According to PBEsol, the 180° domain wall on (11-20) in wurtzite ZnO (the armchair inversion boundary, at +3% biaxial strain across the polar axis) (remark: not checked against measurements) has a DW energy of 148.2 mJ/m², a domain-wall motion barrier per unit wall area of 83.6 mJ/m² and a polarization difference across the domain wall of 145.6 μC/cm².

According to r2SCAN+rVV10//rev-vdW-DF2, the elementary step AlBrCl* + * → AlCl* + Br* on Al3Ti(110) with Al termination (remark: this method puts whole depositions too far uphill) has a ΔEr (each adsorbed species calculated separately) of 0.31 eV.

At the r2SCAN+rVV10 level, initially bare Ag(111), after adsorbing 1.2 Cl per nm² (0.86 nm² cell) shows an avg. Bader partial charge prior to modification, surface Ag binding 1 added Cl of -0.02 e, a q_Ag from Bader analysis, averaged over surface Ag with 1 bonded added Cl, after modification of 0.12 e, a mean d(Ag–Ag) of intact back bonds, pre-modification, surface Ag receiving 1 added Cl of 2.881 angstrom and a mean bond distance from surface Ag carrying 1 added Cl to its back-bonded Ag neighbours, intact bonds, after modification of 2.904 angstrom.

At the r2SCAN+rVV10 level, Si dangling bond with mixed Ge/O/Si backbonding near the interface of a HfO2/SiO2 stack on Si0.75Ge0.25(001) pseudomorphic to Si (0.6 Å into the Si0.75Ge0.25 from interface 1, the upper (001) face of Si0.75Ge0.25 against SiO2, total charge 0, reaction: Si• + HCl → Si-Cl + H) (remark: one path at one site in one model; the molecule starts bonded to another atom; the released atom ends up bonded, not free; an end point may not be fully relaxed; not checked against measurements) shows an initial-state energy, EIS, with the lone neutral dangling bond and HCl in the gas phase as the energy zero of -1.01 eV.